First-principles data

Within r²SCAN, Zn6PtO8(010) surface (Pnnm, No. 58) is found to have a surface energy σ of 1.02 J m-2.
Within r²SCAN+rVV10, Rb2SrB3CN2(001) surface (C2, No. 5) (remark: perhaps lowered by a distortion) is found to have a surface energy σ of 0.22 J m-2.
Zr4W3Re5(01-12) surface (R-3m, No. 166) was studied in r²SCAN, where its surface energy σ equals 3.09 J m-2.
Sc3GeN2(10-10) surface (P6_3/mmc, No. 194) was studied in r²SCAN, where its surface energy σ equals 1.38 J m-2.
Within r²SCAN, the (0001) surface plane of Na2Dy8Ge6O24(O2) (P-3, No. 147) (remark: may be polar) is found to have a surface energy σ of 0.84 J m-2.
HfZr4Ge3(112) surface (I4/mcm, No. 140) was studied in r²SCAN, where its surface energy σ equals 1.83 J m-2.
Within r²SCAN+rVV10, Cs2CaO2(121) surface (Ibam, No. 72) is found to have a surface energy σ of 0.47 J m-2.
Ti4CuC3(0001) surface (P6_3/mmc, No. 194) was studied in r²SCAN, where its surface energy σ equals 1.60 J m-2.
Within r²SCAN, the (310) surface of Y3Pd5 (Cmcm) is found to have a surface energy σ of 1.36 J m-2.
Within r²SCAN, Li2HoYTe4(101) surface (P2/m, No. 10) (remark: may be polar) is found to have a surface energy σ of 0.44 J m-2.
Within r²SCAN, the (100) surface of MgCd2GeTe4 (I-4) is found to have a surface energy σ of 0.42 J m-2.
Within r²SCAN, Nb8Fe13Si3(0001) surface (P-3m1, No. 164) is found to have a surface energy σ of 2.57 J m-2.
Within r²SCAN, IrPd14Ge5Te6(001) surface (Cm, No. 8) is found to have a surface energy σ of 0.09 J m-2.
The (010) surface of La2SnO (C2/c) was studied in r²SCAN, where its surface energy σ equals 0.57 J m-2.
Within r²SCAN, MgNiW4N8(001) surface (P2/m, No. 10) is found to have a surface energy σ of 1.51 J m-2.
The (10-1) surface of AgPd7O12 (P2/m) was studied in r²SCAN+U, where its surface energy σ equals 1.24 J m-2.
TiO(NO3)2(110) surface (Cmc2_1, No. 36) was studied in r²SCAN+U+rVV10, where its surface energy σ equals 0.16 J m-2.
Within r²SCAN, YHf2Re6(001) surface (Cmcm, No. 63) is found to have a surface energy σ of 2.87 J m-2.
Within r²SCAN+rVV10, In2TeSe(10-15) surface (P-6m2, No. 187) is found to have a surface energy σ of 0.45 J m-2.
Cu7Se4(101) surface (I4_1/amd, No. 141) was studied in r²SCAN, where its surface energy σ equals 0.34 J m-2.
Within r²SCAN, Be12GeSi8B3C9N3(0001) surface (P31m, No. 157) (remark: may be polar) is found to have a surface energy σ of 1.44 J m-2.
BaPdZn(001) surface (P4/nmm, No. 129) was studied in GGA-PBEsol, where its surface energy σ equals 0.25 J m-2.
Within r²SCAN, AgSi2P3(101) surface (Cc, No. 9) is found to have a surface energy σ of 0.69 J m-2.
Within r²SCAN+rVV10, defect chalcopyrite ZnAl2Te4(102) surface is found to have a surface energy σ of 0.57 J m-2.